Simulation summary

formula; symmetry; system; theory; result; experiment
CuNi; -; (11-20)-oriented film, slab thickness ca. 7 Å, Miller indices {110} in the underlying cubic lattice, Pt substitution at the outermost Cu positions; LDA; magnetization M 0.33 Bohr magnetons per atom; -
purple plague (AuAl2); Fm-3m; -; WC; calculated band gap Eg 0.00 eV; band gap = 0 eV (a metal, no gap)